Computed values

bare Cu(100), Mo atom (bonded to 6 C) of intact adsorbed Mo(CO)6, coverage 0.99 per nm²; r2SCAN ΔSCF on r2SCAN+rVV10 geometries (remark: not checked against measurements; at best metastable, as a reacted form is lower; less sure for a transition metal in a compound); Mo 3d5/2 core-level shift vs. Mo bonded to 6 C in gaseous molybdenum hexacarbonyl (adsorbate-free surface work function added): -1.80 eV; initial-state part of the Mo 3d5/2 shift (relative to Mo bonded to 6 C in gaseous hexacarbonylmolybdenum, after adding the adsorbate-free surface's work function): 0.64 eV; final-state (screening) part of the Mo 3d5/2 shift (relative to Mo bonded to 6 C in gaseous hexacarbonylmolybdenum, after adding the adsorbate-free surface's work function): -2.44 eV